Simulation summary

## ordered Hf0.5Ti0.5NbO4 in Cmm2, +3% (010) biaxial strain
PBEsol results
largest on-site spin moment: 0.661 μ_B
ΔE vs. the undeformed cell: 31.80 meV per atom
half-trace of the in-plane stress tensor (compression negative): 14.10 GPa

## Mn2SSe in P3m1, +0.8% biaxial strain in the (10-10) plane
PBE results
remark: not the ground state
largest on-site spin moment: 4.734 μ_B
ΔE vs. the undeformed cell: 0.555 meV per atom
half-trace of the in-plane stress tensor (compression negative): 0.502 GPa

## EuIn2As2 in P6_3/mmc, -1% [1-100] uniaxial strain
PBEsol results
largest on-site spin moment: 6.765 μ_B
ΔE vs. the undeformed cell: 0.562 meV per atom
longitudinal stress in uniaxial tension (+) or compression (−): -0.668 GPa

## CdMnTe2 in Cm, +3% [100] uniaxial strain
PBEsol results
largest on-site spin moment: 4.025 μ_B
ΔE vs. the undeformed cell: 3.068 meV per atom
longitudinal stress in uniaxial tension (+) or compression (−): 1.100 GPa

## BaFe2TiO6 in R3
revPBE results
largest on-site spin moment: 3.664 μ_B

## Ca7CoPb2O12 in C2
r2SCAN results
largest on-site spin moment: 2.600 μ_B

## RbNiPbO4 in Pnma
r2SCAN results
largest on-site spin moment: 1.800 μ_B

## Mn2VCr3O8 in C2/m
PBE+U results
largest on-site spin moment: 4.570 μ_B